Calculated properties

Crystal, Symmetry, Case, Method, Remark, Maximum spin magnetic moment on a single atom [μ_B]
MnNiCu2, "I-4m2, No. 119", "(100)-oriented surface, film thickness 5.4 Å", HSE, -, 4.402
K2MoO3S, "C2/m, No. 12", "neutral Mo self-interstitial (Mo_i), periodic cell with 28 atoms", GGA-PBEsol, doubtful: two programs disagree under PBEsol, 1.006
Rb2CdNiF6, "Fm-3m, No. 225", -, BEEF-vdW, not the ground state, 1.688
In2HfO5, -, "(001) film, about 11 Å thick (on the ordered crystal's own axes), with V for the outermost In", HSE, -, 1.833